Within HSE06, InCrSn$_2$Cl$_8$ [#2] is found to have a sizes of the largest moments within atomic spheres (Cr) of 2.74 μB.
SrSnVO5 [C2/c] was studied in HSE06, where its sizes of the largest moments within atomic spheres (V) equals 0.72 μB.